DFT results

The reaction [C5H7O2]* + RuO4 → [C5H7O2]O2RuO2* at a full inhibitor layer of acetylacetone (enol) (bound by Hacac → C5H7O2* + ½ H2; 3.4 per nm²) on clean TiN(100) (1.78 nm² of surface per supercell) was studied in r2SCAN+rVV10 (remark: not checked against measurements), where its TS energy relative to separated reactants equals -0.60 eV and its ΔE, separated reactants → adsorbed products equals -1.98 eV.

the insertion reaction MoCl5 + SiCl2 → Mo(SiCl3)Cl4 in the gas phase was studied in collision theory for hard spheres 5 Å across (remark: not checked against measurements; no saddle was found, and the real rate may be far lower; may be far slower at low pressure), where its log10 rate constant (upper bound, cm3 molecule-1 s-1, 100 °C, high-P limit) equals -9.6, its log10 rate constant (upper bound, cm3 molecule-1 s-1, 200 °C, high-P limit) equals -9.5, its log10 rate constant (upper bound, cm3 molecule-1 s-1, 300 °C, high-P limit) equals -9.5 and its log10 rate constant (upper bound, cm3 molecule-1 s-1, 400 °C, high-P limit) equals -9.5.

Within r2SCAN+rVV10, polar orthorhombic ZrO2 (space group 29) with cation-site Y at 6.25% and compensating O vacancies on 1.56% of the O sublattice (mechanically free, single Zr30Y2O63 SQS, monodomain, long axis as 1, polarization as 3, sign of P taken from the fluorite reference) (remark: not checked against measurements) is found to have a piezoelectric coefficient d33 of -2.6 pm/V, a piezoelectric coefficient d31 of -1.3 pm/V, a piezoelectric coefficient d32 of -3.4 pm/V, a piezoelectric coefficient d15 of -2.3 pm/V, a piezoelectric coefficient d24 of 8.7 pm/V and a d33,f with in-plane substrate clamping, along c of -4.12 pm/V.

The reaction Zr(acac)2* + 2 F* → Zr vacancy + ZrF2(acac)2(g) at a top Zr atom (originally bonded to 6 F) on β-ZrF4(-111) slab (periodic surface cell, 1.80 nm² in area) was studied in rev-vdW-DF2//r2SCAN+rVV10 (remark: not checked against measurements), where its E_des of the etch product equals 2.03 eV.

aqueous Si-O scission with H3PO4 as the etching species (Si(OSiH3)2(OH)-OH cluster for SiO2) (extra explicit waters: 3, etchant: 1 M, mechanism: associative) was studied in ωB97M-V/SMD//B3LYP-D4 (remark: this method missed its lab check), where its relative Gibbs energy of the pre-reactive complex (25 °C, separated reactants as zero) equals 17.3 kJ mol⁻¹, its ΔG_TS1 relative to the sum of the isolated reactants (Si–O bond making, T = 25 °C) equals 51.1 kJ mol⁻¹, its ΔG for forming the first intermediate, an adduct, from the separate reactants at 25 °C equals 46.1 kJ mol⁻¹, its ΔG of the second intermediate vs. separated reactants (adduct, 25 °C) equals 58.7 kJ mol⁻¹, its TS3 free energy vs. free reactants (Si-O bond rupture, 25 °C) equals 61.2 kJ mol⁻¹ and its ΔG(separated reactants → product complex) at 25 °C equals 24.5 kJ mol⁻¹.

An Ir-on-Ge substitution (Ir_Ge) in ordered Ge0.25Si0.75 (P-4m2) (ordered structure, atoms exchanged with the bulk elements) was studied in DFT-HSE06 (remark: a hybrid suits this metal reservoir poorly; not checked against measurements), where its E_form (EF at midgap) equals 0.48 eV, its stable charge state q at midgap EF equals 0.00 e, its energy of formation for net charge +1 with the electron chemical potential at the VBM equals 0.04 eV, its energy of formation for net charge 0 with the electron chemical potential at the VBM equals 0.48 eV and its energy of formation for net charge -1 with the electron chemical potential at the VBM equals 1.24 eV.

A Cl-on-Sb substitution (Cl_Sb) in AlSb was studied in G₀W₀@r2SCAN + r2SCAN+rVV10 relaxation energies (remark: a charge may not be stable; spin-orbit coupling matters here, and is left out; not converged with the cell's size; not checked against measurements), where its (2-/0) CTL above the VBM equals 1.68 eV.

PdSrAs (P63/mmc) (crystal structure from r2SCAN) was studied in DFT-HSE06, where its product of bulk resistivity and electron mean free path for current along a, with constant mean free path equals 12.9 ×10⁻¹⁶ Ω m², its ρλ along the c axis at constant λ equals 749 ×10⁻¹⁶ Ω m² and its constant-mean-free-path ρλ (harmonic mean over the three principal axes) equals 19.3 ×10⁻¹⁶ Ω m².

Within HSE06 on r2SCAN geometries, an O atom (bonded to 1 In, 1 Ga and 2 Zn at 1.84 to 2.52 Å) in melt-quenched amorphous InGaZnO4 (quench rate 270 K/ps) (defect-free quenched configuration #5) (remark: such values missed their lab check; a learned potential made the glass) is found to have a ¹⁷O quadrupole coupling constant (C_Q) of -2.71 MHz.

Within DFT-PBEsol, a periodic (001) heterostructure of alternating SrTiO3 and BaZrO3 perovskite layers (3 and 1 cation planes in turn, stress-free, space group Pc, pseudocubic axes a ≤ b) (remark: not checked against measurements; the cell is polar, so this may be a frozen ferroelectric's response; omits the quantum motion that keeps real SrTiO3 non-polar) is found to have a polarization P from ionic displacements and formal charges of 20.3 μC/cm².

Within PBE0-D3(BJ)//ωB97X-D3(BJ), the gas-phase DI channel e⁻ + NbF2Cl3 → 2e⁻ + NbFCl3⁺ + F (remark: not checked against measurements) is found to have a thermochemical threshold at 0 K of 12.50 eV.

Within rev-vdW-DF2 on r2SCAN+rVV10 geometries, the reaction Si-OH + NH3 → Si-NH2 + H2O of one molecule with one Si-OH bond in amorphous SiO2 with one OH group to six Si (modelled as Si36O75H6) (at one 1.61 Å bond picked for a low transition state, with the attacked Si bonded to 4 O, and the leaving O to 1 H and 1 Si at an angle of 131° to the bond) (remark: the same calculation in r2SCAN+rVV10 missed its lab check on reaction energies; the glass is a bond-switching model) is found to have a ΔEr (free gas + empty glass → reacted glass + free gaseous byproduct, < 0 if favorable) of 0.63 eV.

Within scalar-relativistic LDA, an isolated neutral H–Ag atom pair (lowest state found, referenced to the free atoms) (remark: not checked against measurements) is found to have an interatomic potential at 0.6 Å of 55.98 eV, an interatomic potential at 0.7 Å of 30.48 eV, an interatomic potential at 0.8 Å of 16.49 eV, an interatomic potential at 0.9 Å of 8.418 eV, an interatomic potential at 1 Å of 3.600 eV and an interatomic potential at 1.1 Å of 0.684 eV.

wurtzite AlN doped with 16.7% La on the cation sites ((0001) film, 0% biaxial strain, one Al40La8N48 SQS, single-domain) was studied in DFT-r2SCAN (remark: not checked against measurements), where its elastic stiffness C11 equals 287 GPa, its elastic stiffness C12 equals 130 GPa, its elastic stiffness C13 equals 103 GPa, its elastic stiffness C33 equals 307 GPa and its elastic stiffness C44 equals 81 GPa.

Within PBE0-D3(BJ), gaseous NiI2 is found to have a central-atom-to-ligand Ni-I distance of 2.380 Å, an intrinsic atomic orbital charge on the central Ni of 0.92 e and a net atomic charge of the central nickel atom by Bader partitioning of 0.76 e.

Within CCSD(T)//ωB97X-D3(BJ), the gas-phase dissociation LaH(vinyl)2 → La(vinyl)2 + H (remark: not checked against measurements) is found to have a 0 K bond dissociation energy of 2.94 eV.

rutile TiO2 with 1 Hf for Ti in 8 formula units ((001) film at +2% biaxial strain, space group C2) was studied in r2SCAN+rVV10 (remark: not checked against measurements), where its effective number of neighbours coordinating hafnium equals 6, its greatest distance of any Hf atom from its ideal site equals 0.02 Å and its greatest distance of any O atom from its ideal site equals 0.11 Å.

Within HISS, an Au-on-Si substitution (Au_Si) in α-quartz SiO2 (P3221) (spin magnetic moments of 1 and 0 μB in charge states -2 and -3, respectively, metastable in charge state -2) (remark: an unsure charge correction; one vibration describes it poorly; such barriers missed their lab check, and real ones can be far lower) is found to have a height of the crossing point above the initial-state minimum in the configuration coordinate diagram, electron capture at q = -2 of 0.01 eV and an electron capture barrier from Marcus theory (initial charge state -2) of 0.00 eV.

Within DFT-HSE06, a Ti-on-Al substitution (Ti_Al) in ordered In0.75Al0.25As (P-43m) (ordered alloy) (remark: this method missed its lab check) is found to have a most positive thermodynamically stable charge state of 1 e and a lower end of the stable charge-state range of 0.00 e.

Within scalar-relativistic LDA, an isolated neutral Br–Rh atom pair (lowest state identified, spin-unrestricted SCF) (remark: unlike r2SCAN's) is found to have a net number of unpaired electrons at 0.3 Å of 2.

Within rev-vdW-DF2, decomposition of surface-bound Ru(CO)3 to Ru(CO)2* and CO* on Ru/Si-terminated CsCl-type RuSi (110) (remark: this method puts whole depositions too far uphill) is found to have a ΔEr (each adsorbed species calculated separately) of -0.20 eV.

Within RPBE//rev-vdW-DF2, the reaction Zn(C2H5)(acac)* → Zn(acac)* + C2H5* on Rh(111) (acac: acetylacetonate) is found to have an apparent activation energy relative to the gas-phase reactant of 0.18 eV.

an isolated neutral Re–Hg atom pair (lowest state identified, spin-unrestricted SCF) was studied in scalar-relativistic MP2 (remark: less sure, as one determinant describes the pair poorly; unlike r2SCAN's), where its net number of unpaired electrons at 1.8 Å equals 5.

Within ωB97M-V//ωB97X-D3(BJ), gaseous Ga(tBu)2 (name: bis(tert-butyl)gallium) is found to have a Ga 4p weight in the hole orbital created by vertical ionization of 46 %, a C 2p weight in the hole orbital created by vertical ionization of 23 %, a Ga 4s weight in the hole orbital created by vertical ionization of 17 %, a H 1s weight in the hole orbital created by vertical ionization of 6 %, an ionized-orbital character not attributable to occupied free-atom shells (vertical ionization) of 6 % and an rms radius of the hole orbital for vertical ionization of 2.1 Å.

Within transition-state theory on optB88-vdW//r2SCAN+rVV10, the reaction [C5H4N]* + Ru(tmm)(CO)3 → [C5H4N]Ru(tmm)(CO)2* + CO (Ru(tmm)(CO)3 = tricarbonyl(trimethylenemethane)ruthenium) at a full inhibitor layer of pyridine (bound by pyridine → C5H4N* + ½ H2; 4.6 per nm²) on pristine Mo(110) (1.54 nm² slab cell, gas phase at 10 Pa) (remark: not checked against measurements; from a constrained structure, not a true saddle; with estimated vibrations) is found to have a log10 k_fwd (k_fwd in s⁻¹, adsorbed reactant) at 250 °C of -34.4.

Within optB88-vdW//rev-vdW-DF2, the reaction SiClF3* → SiF3* + Cl* on Si-terminated TaSi2(10-12) (remark: not checked against measurements) is found to have a ΔEr (each adsorbed species calculated separately) of -0.80 eV.

Within ωB97M-V//ωB97X-D3(BJ), gaseous Ir(NMe2)3 (name: tris(dimethylamido)iridium) is found to have a contribution of iridium 5d atomic orbitals to the molecular orbital holding the excess electron in the relaxed anion of 51 %, a contribution of nitrogen 2p atomic orbitals to the molecular orbital holding the excess electron in the relaxed anion of 24 %, a contribution of hydrogen 1s atomic orbitals to the molecular orbital holding the excess electron in the relaxed anion of 7 %, a contribution of iridium 6s atomic orbitals to the molecular orbital holding the excess electron in the relaxed anion of 6 %, a contribution of nitrogen 2s atomic orbitals to the molecular orbital holding the excess electron in the relaxed anion of 6 % and a residual weight of the relaxed anion's extra-electron orbital after projecting out the occupied free-atom shells of 4 %.

SiHMe3 adsorbed on Ir(111), with a quarter layer of O in fcc hollows (2×2) (coverage 0.98 per nm², intact) was studied in r2SCAN+rVV10 (remark: at best metastable, as a reacted form is lower in r2SCAN+rVV10), where its shortest H-Ir bond length between adsorbate and surface equals 1.66 Å, its largest change in Si-H bond length on adsorption equals 0.109 Å and its largest change in Si-C bond length on adsorption equals -0.020 Å.

Within DFT-HSE06, an As interstitial (As_i) in cubic Y2O3 (chemical potentials referenced to the elemental phases) (remark: a lower state may be missing; an unsure finite-size correction; not checked against measurements) is found to have an energy of formation for net charge +5 with the electron chemical potential at the VBM of -6.18 eV.

Within DFT-r2SCAN, α-Pd3Mg (crystal structure from r2SCAN) is found to have a ballistic-limit conductance per cross-sectional area, current crossing the (001) plane of 0.398 ×10¹⁵ S/m², a ballistic-limit conductance per cross-sectional area, current crossing the (100) plane of 0.627 ×10¹⁵ S/m², a ballistic-limit conductance per cross-sectional area, current crossing the (110) plane of 0.635 ×10¹⁵ S/m², a ballistic-limit conductance per cross-sectional area, current crossing the (101) plane of 0.620 ×10¹⁵ S/m² and a ballistic-limit conductance per cross-sectional area, current crossing the (111) plane of 0.630 ×10¹⁵ S/m².

The reaction Si2H6(g) + H* → Si2H5* + H2(g) (exchange with a surface group; the molecule's Si atom gives one of its own H atoms to the leaving group, and takes the surface's) at a surface Si atom on H-covered Si(111) (1.15 nm² cell) was studied in transition-state theory on HSE06-D3(BJ)//r2SCAN+rVV10 (remark: not checked against measurements), where its log10 reaction rate (s⁻¹ per free site, from the gas, 1 Torr, 400 °C) equals -9.2, its log10 reaction rate (s⁻¹ per free site, from the gas, 1 Torr, 600 °C) equals -6.0, its log10 reaction rate (s⁻¹ per free site, from the gas, 1 Torr, 800 °C) equals -3.9, its log10 reaction rate (s⁻¹ per free site, from the gas, 1 Torr, 1000 °C) equals -2.4, its log10 k for the surface reaction of the adsorbed reactant (k in s⁻¹, 400 °C) equals -1.8 and its log10 k for the surface reaction of the adsorbed reactant (k in s⁻¹, 600 °C) equals 1.8.

Within r2SCAN with a full core hole, an O atom (neighbours Zn at 2.02 Å (which has 4 O), Zn at 2.05 Å (4 O), Zn at 2.11 Å (4 O), In at 2.13 Å (5 O); 2.62 Å from the defect) at an O vacancy (charge 0; the missing O was bonded to 2 In, 1 Ga and 1 Zn; nearest metals In at 1.7 Å, Zn at 1.9 Å, In at 2.5 Å, Ga at 2.6 Å and Zn at 3.5 Å) in a-In–Ga–Zn–O with cation ratio In:Ga:Zn = 4:2:3 (1 eV broadening, energies calibrated against the measured ZnO peak) (remark: such values missed their lab check; a learned potential made the glass; it may ionize in a larger cell) is found to have a leading-edge position of the O K-edge XAS at σ_abs = 0.25 Mb of 531.09 eV, an O K-edge absorption centroid position in the 528–548 eV window of 538.38 eV, an O K-edge XANES peak energy (peak 1 of 3) of 534.1 eV, an O K-edge absorption peak energy (2nd of 3 peaks) of 538.6 eV and a hν at O K-edge XAS peak 3 of 3 of 542.3 eV.